DFT-PBEsol predicts that antifluorite Rh2P has an electron-phonon coupling constant λ of 0.177 and an electrons' mean free path at 300 K of 24.91 nm.
DFT-PBEsol predicts that ordered ZnS0.5Te0.5 (P-4m2) has a bulk modulus of 62 GPa.
DFT-PBEsol gives MgZnO2 (P-4m2) (+1.6% biaxial strain in the (100) plane) a hole mass (harmonic mean over directions) of 0.788 m_e, a shear modulus (Hill average) of 43.31 GPa, a Young's modulus (Hill average) of 116.3 GPa, an energy relative to the unstrained cell of 3.582 meV/atom and a mean in-plane stress, positive in tension of 3.471 GPa.
PET-OMAD-S (machine-learned potential) predicts that IrCu (P-6m2) has a lowest optical phonon at the zone centre (negative if imaginary) of 115.1 cm⁻¹.